Calculated properties

1. Mg3VO4 [Pm-3m], neutral V vacancy, 32-atom cell: DD-r2SCANH net magnetic moment of the simulation cell (spin only) 1.002 μB
2. Zr2Ru3PdSi3 [Amm2], (110) surface, 3.5 Å film: r2SCAN electron work function 3.96 eV
3. Al5P3Sb2 [Imm2]: HISS theoretical band-gap energy 1.65 eV
4. (010)-oriented In₂Al₃P₃As₂ surface [Cm, monoclinic], slab thickness = 4.0 Å: HISS+SOC theoretical minimum direct band gap 2.999 eV
5. (112̄0)-oriented HfNiP surface [P6₃/mmc, hexagonal], slab thickness = 5.5 Å: LDA (remark: doubtful: it includes the strain energy of another functional's geometry) surface energy per unit area 2.50 J/m^2
6. Mg₂SiO₄ (magnesium orthosilicate) [Cmc2₁, orthorhombic], tin replacing silicon (Sn_Si), 1 of 6 replaced: HSE06 a-axis length 2.808 Å, lattice parameter b 9.501 Å, c-axis lattice parameter 9.464 Å, ⟨dNN⟩ (dopant site, 6-fold coordination) 2.035 Å, relative change in volume per atom 4.328 %
7. TiCu₆Al₆ [C2/m, monoclinic], lead replacing aluminum (Pb_Al) (site 2 of 3), 1 of 12 replaced: PBEsol substitution energy 1.85 eV
8. La5InAl4 [P4/mmm], neutral Al vacancy (site 2 of 2), 40-atom cell, from the pure elements: MACE-MPA-0 (machine-learned potential) E_f 1.04 eV
9. SrSbAsO₆ [P312, trigonal], neutral arsenic self-interstitial (Asᵢ), 27-atom supercell, referenced to the pure elements: MACE-MPA-0 (machine-learned potential) (remark: doubtful) E_f 4.27 eV
10. (0001)-oriented hexagonal Ni₃In surface, slab thickness = 4.2 Å: r2SCAN mean nearest-neighbour (NN) spacing 2.464 Å, vertical distance between the film's topmost and bottommost nuclei 2.801 Å, shortest interatomic distance 2.389 Å
11. L21 DyAg₂In, neutral dysprosium-site vacancy (V_Dy), 32-atom supercell: PBEsol (remark: doubtful: the cells may be in different spin or electronic states, so their differences needn't come from the stated change) mean density of states in a window of roughly ±0.4 eV centred on EF 1.468 states/eV per atom, degree of spin polarisation around EF -68.43 %
12. Fe₄Co₅Al₃ [Imm2, orthorhombic]: LDA theoretical band-gap energy 0.00 eV
13. Nb₄Sn₃ [I4/mmm, tetragonal], neutral tin-site vacancy (V_Sn) (14-fold site), Nb-rich case, periodic cell with 35 atoms: MACE-MPA-0 (machine-learned potential) E_f 1.52 eV
14. SnSO [P2₁3, cubic]: r2SCAN cell volume per atom 15.7 Å³ per atom
15. HfWTi2C4 [R-3m], N substituting for C (next to 3 Hf and 3 Ti), 1 in 16: PBEsol (remark: doubtful: the cells may differ in a second way, such as a distortion that only some of them made, so their differences needn't come from the stated change) mean density of states in a window of roughly ±0.4 eV centred on EF 0.274 states/eV per atom
16. FeRh2Al8, (001) film, about 11 Å thick (on the ordered crystal's own axes), with Si for the outermost Al: HSE06 (remark: doubtful) electron work function 4.40 eV
17. (112̄0)-oriented Sc₄InGaN₂ surface [P6̄m2, hexagonal], slab thickness = 6.4 Å: HISS theoretical band-gap energy 0.00 eV
18. Ta₃Pd₂ [I4/mmm, tetragonal]: HSE06 mean density of states in a window of roughly ±0.4 eV centred on EF 0.547 states/eV per atom
19. CrMoCN [P3m1], (11-20) surface, 5.6 Å film: PET-OMat-S (machine-learned potential) surface energy per unit area 2.00 J/m^2
20. YZrZn₂ [P4/mmm, tetragonal]: r2SCAN a-axis length 3.428 Å, c-axis lattice parameter 6.910 Å, mass per unit volume 6.358 g/cm^3, mean nearest-neighbour (NN) spacing 2.932 Å, shortest interatomic distance 2.884 Å
21. TiAuAl [I4mm, tetragonal], silicon replacing aluminum (Si_Al), 1 of 9 replaced: r2SCAN mean density of states in a window of roughly ±0.4 eV centred on EF 0.499 states/eV per atom
22. BaCa₄Se₅ [C2/m, monoclinic]: PBEsol (remark: doubtful) conduction-band effective mass 0.39 mₑ
23. Co₂Al₅ [P6₃/mmc, hexagonal], arsenic replacing cobalt (As_Co) (12-fold site), 1 of 8 replaced: HSEsol mean density of states in a window of roughly ±0.4 eV centred on EF 0.206 states/eV per atom
24. Li7TaO6 [R3], Co substituting for Li (site 1 of 3), 1 in 14: AM05 net magnetic moment of the simulation cell (spin only) 2 μB, highest spin magnetic moment among all atomic sites 1.927 μB
25. K₂IrBr₆ (potassium hexabromoiridate(IV)) [C2/m, monoclinic], (001) slab, slab thickness = 11.9 Å: r2SCAN mean nearest-neighbour (NN) spacing 2.683 Å, vertical distance between the film's topmost and bottommost nuclei 9.448 Å, shortest interatomic distance 2.458 Å
26. (112̄0)-oriented Zr₂TaMoC₄ surface [R3m, rhombohedral], slab thickness = 6.4 Å: r2SCAN+SOC (remark: doubtful: it includes the strain energy of another functional's geometry) surface energy per unit area 3.01 J/m^2
27. SrIr₂Si₂ [I4/mmm, tetragonal], neutral silicon-on-iridium antisite (Si_Ir), 45-atom supercell: LDA mean density of states in a window of roughly ±0.4 eV centred on EF 0.339 states/eV per atom
28. Ba₂PdCuN [P4/mmm, tetragonal]: PBEsol mean density of states in a window of roughly ±0.4 eV centred on EF 0.300 states/eV per atom
29. Cd3Zn3Se5Te [Cm]: HSE06 theoretical width of the largest electronic gap close to EF 1.671 eV, theoretical occupied-unoccupied gap 1.671 eV
30. V₂Ru₃Ge₂ [R3m, rhombohedral]: PET-OMAD-S (machine-learned potential) wavenumber of the lowest-lying optical phonon at the Brillouin zone centre (negative if imaginary) 127.3 cm⁻¹
31. Pb₄Sn₃S₄Se₃ [Cm, monoclinic], neutral selenium-site vacancy (V_Se) (site 2 of 3), 42-atom supercell, referenced to the pure elements: r2SCAN+SOC (remark: doubtful: it includes the strain energy of another functional's geometry) E_f 1.99 eV
32. Si₅C₃ [P3m1, trigonal], neutral silicon-on-carbon antisite (Si_C) (site 2 of 3), 32-atom supercell: optB88-vdW mean density of states in a window of roughly ±0.4 eV centred on EF 0.132 states/eV per atom